Simulation summary

- trigonal Zr₂TiMo₃N₆ (P312), neutral Zr vacancy (V(Zr)) (site 2 of 2), 36-atom cell, from the pure elements: OFR2 (remark: doubtful: it includes the strain energy of another functional's geometry) defect formation energy 3.05 eV
- triclinic ordered Cd₀.₂₅Zn₀.₇₅Te (P1), neutral Zn vacancy (V(Zn)) (site 1 of 3), 32-atom cell, from the pure elements: r2SCAN defect formation energy 2.69 eV
- rhombohedral Pd₃AuSn₂Sb₆ (R3̄), neutral antisite Pd on the Sn sublattice (Pd(Sn)), 24-atom cell, from the pure elements: SevenNet-0 (machine-learned potential) defect formation energy 0.26 eV
- monoclinic ordered Mg₀.₁₂₅Zn₀.₈₇₅O (Cm), neutral Zn vacancy (V(Zn)) (site 1 of 7), 32-atom cell, from the pure elements: PET-OMat-S+D3(BJ) (machine-learned potential) defect formation energy 5.58 eV
- Y4GaTeSe2 (P2/m), neutral Ga-on-Te antisite, 32-atom cell, from the pure elements: PBEsol defect formation energy 1.79 eV
- MgCdZn2O4 (I-42m), neutral Mg vacancy, 32-atom cell, from the pure elements: SCAN (remark: doubtful: it includes the strain energy of another functional's geometry) defect formation energy 8.85 eV
- MgTi2Pd4Zn (R-3m), neutral Pd vacancy (8-fold site), 32-atom cell, from the pure elements: PBEsol defect formation energy 1.86 eV
- rhombohedral Ba₂Pt₆BSb (R3̄m), neutral Pt vacancy (V(Pt)), 30-atom cell, from the pure elements: r2SCAN defect formation energy 0.67 eV
- tetragonal Sr₂Rh₄CuSb₃ (P4̄m2), neutral H interstitial defect (Hᵢ), 30-atom cell, from the pure elements: SevenNet-l3i5 (machine-learned potential) defect formation energy -0.40 eV
- monoclinic Au₅Ag₄In₃ (Cm), neutral In vacancy (V(In)) (next to 3 Ag, 5 Au and 4 In), 36-atom cell, from the pure elements: PET-OMat-S (machine-learned potential) defect formation energy 0.53 eV
- ScMo2Al4 (I4/mmm), neutral C interstitial, 28-atom cell, from the pure elements: SevenNet-l3i5 (machine-learned potential) defect formation energy 1.35 eV
- cubic Ag₃AsSe₄ (P4̄3m), neutral antisite Ag on the Se sublattice (Ag(Se)), 32-atom cell, from the pure elements: SevenNet-0 (machine-learned potential) defect formation energy 0.64 eV